With transition-state theory on r2SCAN+rVV10, we obtain for one Kr atom on free-standing monolayer h-BN with a ten-atom hole (two fused rings) whose 8 rim atoms each carry one H (the relaxed defect's two sides differ, and one is called the upper) (remark: not checked against measurements; rough, by a factor of ten or more; no tunnelling) a common logarithm of the passage rate in s⁻¹ through one opening from gas at 1 bar and 25 °C of -0.2, a log10 of the pre-exponential factor in s⁻¹ for permeation per pore from the gas at 1 bar and 25 °C of 6.0, a common logarithm of the passage rate in s⁻¹ through one opening from gas at 1 bar and 400 °C of 3.4 and a log10 of the pre-exponential factor in s⁻¹ for permeation per pore from the gas at 1 bar and 400 °C of 6.2.
Calculations on one Ne atom on free-standing monolayer 1H-MoS2 with O in place of one S of the upper face with transition-state theory on r2SCAN+rVV10 (remark: not checked against measurements; bonds of the sheet break open; new bonds form within the sheet; assumes that the spin changes freely; rough, by a factor of ten or more; no tunnelling) yield a common logarithm of the passage rate in s⁻¹ through one opening from gas at 1 bar and 25 °C of -136.7, a log10 of the pre-exponential factor in s⁻¹ for permeation per pore from the gas at 1 bar and 25 °C of 5.8, a common logarithm of the passage rate in s⁻¹ through one opening from gas at 1 bar and 400 °C of -57.0 and a log10 of the pre-exponential factor in s⁻¹ for permeation per pore from the gas at 1 bar and 400 °C of 6.1.
With transition-state theory on rev-vdW-DF2 on r2SCAN+rVV10 geometries, we obtain for a single N₂ molecule on freestanding graphene with a pore formed by removing one six-carbon ring and capping each of the 6 edge atoms with one H (remark: not checked against measurements; rough, by a factor of ten or more; no tunnelling) a common logarithm of the passage rate in s⁻¹ through one opening from gas at 1 bar and 25 °C of -26.2 and a common logarithm of the passage rate in s⁻¹ through one opening from gas at 1 bar and 400 °C of -8.7.
Calculations on one CH4 molecule on free-standing monolayer h-BN with a four-atom hole (one N and its three neighbours) whose 6 rim atoms are replaced by O with transition-state theory on RPBE-D3(0) on r2SCAN+rVV10 geometries (remark: not checked against measurements; rough, by a factor of ten or more; no tunnelling) yield a common logarithm of the passage rate in s⁻¹ through one opening from gas at 1 bar and 25 °C of -30.6 and a common logarithm of the passage rate in s⁻¹ through one opening from gas at 1 bar and 400 °C of -10.7.
Calculations on one Ar atom on free-standing monolayer h-BN with a six-atom hole (one ring) whose 6 rim atoms each carry one H with transition-state theory on HSE06-D3(BJ) on r2SCAN+rVV10 geometries (remark: not checked against measurements; rough, by a factor of ten or more; no tunnelling) yield a common logarithm of the passage rate in s⁻¹ through one opening from gas at 1 bar and 25 °C of -24.5 and a common logarithm of the passage rate in s⁻¹ through one opening from gas at 1 bar and 400 °C of -7.4.
With transition-state theory on r2SCAN+rVV10, we obtain for one Br atom on free-standing graphene with a six-atom hole (one ring) whose 6 rim atoms are replaced by O (remark: not checked against measurements; the atom probably desorbs more easily than it passes; rough, by a factor of ten or more; no tunnelling) a log₁₀(k/s⁻¹) for through-sheet barrier crossing from the landing site at 25 °C of -10.7, a log10 of the prefactor for crossing the barrier through the sheet in s⁻¹ (from where it lands, 25 °C) of 11.6, a log₁₀(k/s⁻¹) for through-sheet barrier crossing from the landing site at 400 °C of 1.7 and a log10 of the prefactor for crossing the barrier through the sheet in s⁻¹ (from where it lands, 400 °C) of 11.6.
Calculations on one Ne atom on free-standing monolayer h-BN with a ten-atom hole (two fused rings) whose 8 rim atoms each carry one H (the relaxed defect's two sides differ, and one is called the upper) with transition-state theory on rev-vdW-DF2 on r2SCAN+rVV10 geometries (remark: not checked against measurements; rough, by a factor of ten or more; no tunnelling) yield a common logarithm of the passage rate in s⁻¹ through one opening from gas at 1 bar and 25 °C of 5.7 and a common logarithm of the passage rate in s⁻¹ through one opening from gas at 1 bar and 400 °C of 6.3.
Calculations on a single B atom on freestanding pristine hexagonal 2L-SiO₂ with transition-state theory on rev-vdW-DF2 on r2SCAN+rVV10 geometries (remark: not checked against measurements; rough, by a factor of ten or more; no tunnelling) yield a log₁₀(k/s⁻¹) for through-sheet barrier crossing from the landing site at 25 °C of 8.6 and a log₁₀(k/s⁻¹) for through-sheet barrier crossing from the landing site at 400 °C of 10.7.